DFT results

HISS run on Y2ZnAl [No. 225], (110)-oriented surface, 10.0-Å-thick slab finished: electronic density of states near the Fermi level (within about 0.2 eV) = 0.665 states/eV per atom
SOGGA11 run on BaFeS2O8 [No. 147], neutral missing S atom (V(S)), supercell size: 36 atoms, reference: pure elements (remark: doubtful: it includes the strain energy of another functional's geometry) finished: E_f = 6.6 eV